[rev-vdW-DF2] Cu2WS2Se2 [No. 42], free-standing 2D crystal, 2-layer stack (remark: doubtful): ionization potential = 5.72 eV